Calculated properties

According to PBE+D3(BJ), an atomically thin sheet of monoclinic MoReS<sub>2</sub>Se<sub>2</sub> (Cm, No. 8) (2-layer) (remark: doubtful) has an electron work function of 4.02 eV.

At the GGA-PBEsol level, InMnO3 (P63/mmc) (remark: not the ground state; doubtful) shows a spin polarization ratio near the Fermi energy of -2.60 %.